Simulation summary

a (11-20)-oriented Y<sub>2</sub>CN<sub>2</sub>O<sub>2</sub> surface (P-3m1, no. 164) (9.2 Å film) was studied in MVS, where its theoretical min. direct gap equals 3.984 eV.
Within r2SCAN, the Zn<sub>Co</sub> defect (next to 11 Co and 1 Si) in Co<sub>8</sub>Si (I4/mmm, no. 139) (1 in 24) is found to have a lattice constant a of 7.488 Å, a cell parameter along the c axis of 3.515 Å, a mean distance between the dopant and its 12 nearest neighbours of 2.518 Å and a change in cell volume per atom of 0.730 %.
The Zr<sub>Y</sub> defect (13-fold site) in MgY<sub>2</sub> (P4/mmm, no. 123) (1 in 16) was studied in optPBE-vdW, where its substitution energy equals 0.5 eV.
A (0001) film of Co3Pd (about 8 Å thick, with Cu for the outermost Pd) was studied in HSE06, where its theoretical energy gap equals 0.0 eV.
a (001)-oriented Sr<sub>2</sub>Pb surface (Pnma, no. 62) (15.1 Å film) was studied in HSE06 (remark: doubtful: the gap is so narrow that the bands may be crossed or inverted), where its theoretical min. direct gap equals 0.121 eV.
The (100) surface of HfZn8 (I4/mmm) (8.3 Å film) was studied in vdW-DF-C09, where its theoretical energy gap equals 0.0 eV.
Within PBEsol+DMFT, the C<sub>P</sub> defect (3-fold site) in WNiP (P31m, no. 157) (1 in 9) is found to have a largest paramagnetic-state d-shell local moment at long times of 0.049 Bohr magnetons and a largest instantaneous d-shell magnetic moment of 1.021 Bohr magnetons.
Within BEEF-vdW, Bi<sub>6</sub>O<sub>3</sub>GeS<sub>5</sub> (Cmme, no. 67) (middle pair) (remark: doubtful) is found to have a total spin moment m<sub>s</sub> of the cell of 1.999 Bohr magnetons and a largest atomic spin magnetic moment of 0.271 Bohr magnetons.
Within HSE06, the N<sub>C</sub> defect (site 2 of 2) in Zr<sub>5</sub>C<sub>3</sub>Sn<sub>2</sub> (C2/m, no. 12) (1 in 9) is found to have a DOS within ~0.4 eV of E<sub>F</sub> of 0.279 states/eV per atom.
A neutral C interstitial in CaPt2AlSi (P4/nmm) (30-atom cell, from the pure elements) was studied in r2SCAN+SOC (remark: doubtful: it includes the strain energy of another functional's geometry), where its energy of formation equals 1.9 eV.
CaLa<sub>3</sub>InSnGe<sub>4</sub> (Pm, no. 6) was studied in PBEsol, where its V/N equals 25 Å³/atom.
CsLiCdTe2 (I-4m2) was studied in PBEsol, where its electron band mass equals 0.17 m0.
Ti2Sn2SSe7 (Cm) was studied in r2SCAN+D3(BJ), where its V/N equals 24 Å³/atom.
Within MS0, the V<sub>Al</sub><sup>×</sup> defect (4-fold site) in MgZnAl<sub>4</sub>O<sub>8</sub> (R3m, no. 160) (56-atom cell) is found to have a theoretical max. energy gap near E<sub>F</sub> of 4.066 eV and a theoretical HOMO-LUMO gap of 0.000 eV.
a (001)-oriented CuPdBiSe<sub>3</sub> surface (P2<sub>1</sub>2<sub>1</sub>2<sub>1</sub>, no. 19) (13.3 Å film) was studied in HSE06, where its theoretical min. direct gap equals 1.408 eV.
Within r2SCAN+SOC, the In<sub>Al</sub> defect in V<sub>2</sub>Ir<sub>3</sub>Al (P4/mmm, no. 123) (1 in 4) is found to have a DOS within ~0.4 eV of E<sub>F</sub> of 0.795 states/eV per atom.